First-principles data

clean Cu(111) surface, reaction HfCp(OMe)3 → Hf(OMe)3* + C5H5* (HfCp(OMe)3 = (cyclopentadienyl)trimethoxohafnium), surface cell area 0.88 nm², p = 10 Pa by transition-state theory on rev-vdW-DF2//r2SCAN+rVV10 (remark: this method missed its lab check on sticking probabilities; crowded by its periodic images; with estimated vibrations) -> Arrhenius activation energy of the reaction from the adsorbed state at 250 °C 0.74 eV, decadic logarithm of the rate coefficient in s⁻¹ for reaction out of the adsorbed state at 250 °C 5.4, log10 of the back-reaction rate constant in s⁻¹ at 250 °C 2.4, log10(forward TOF / s⁻¹) at 250 °C, without the back reaction -3.5
clean Ru(0001) surface, reaction Ru(EtCp)(dmpd) → C14H19Ru* + H* (by C-H scission; Ru(EtCp)(dmpd) = (2,4-dimethylpentadienyl)(ethylcyclopentadienyl)ruthenium) at a full inhibitor layer of acetylacetone (enol) (bound by Hacac → C5H7O2* + ½ H2; 2.5 per nm²), surface cell area 1.57 nm², p = 10 Pa by transition-state theory on optB88-vdW//r2SCAN+rVV10 (remark: not checked against measurements; the inhibitors move aside, over an unknown barrier; with estimated vibrations) -> Arrhenius activation energy of the reaction from the adsorbed state at 250 °C 1.46 eV, decadic logarithm of the rate coefficient in s⁻¹ for reaction out of the adsorbed state at 250 °C -0.1, log10 of the back-reaction rate constant in s⁻¹ at 250 °C 9.3, log10 of the reaction probability per impingement at T = 250 °C -8.8
a-Si3N4 surface bearing 4.3 NH2 groups and 4.3 NH groups per nm², reaction C2F3O2* + H2O → CF3COOH + OH* at a full inhibitor layer of CF3COOH (bound by CF3COOH + NH2* → C2O2F3* + NH3; 3.4 per nm²), surface cell area 1.16 nm², p = 10 Pa by transition-state theory on optB88-vdW//r2SCAN+rVV10 (remark: r2SCAN+rVV10 missed its lab check on layers' densities and losses; a higher saddle may lie on the way; its edge-sharing tetrahedra may be unusually reactive; one patch of a glass that a learned potential made; the slab has a lower form) -> Arrhenius activation energy of the reaction from the adsorbed state at 250 °C 0.67 eV, decadic logarithm of the rate coefficient in s⁻¹ for reaction out of the adsorbed state at 250 °C 4.3, log10 of the back-reaction rate constant in s⁻¹ at 250 °C 2.9, log10 of the reaction probability per impingement at T = 250 °C -5.8
a-HfO2 (6.7 OH/nm²), reaction O-H* + SiMe3Cl → O-SiMe3* + HCl (SiMe3Cl = chlorotrimethylsilane), surface cell area 1.19 nm², p = 10 Pa by transition-state theory on ωB97M-V//r2SCAN+rVV10 (remark: r2SCAN+rVV10 missed its lab check on sticking probabilities; a lower path may exist; one patch of a glass that a learned potential made) -> Arrhenius activation energy of the reaction from the adsorbed state at 250 °C 0.97 eV, decadic logarithm of the rate coefficient in s⁻¹ for reaction out of the adsorbed state at 250 °C 2.7, log10 of the reaction probability per impingement at T = 250 °C -5.6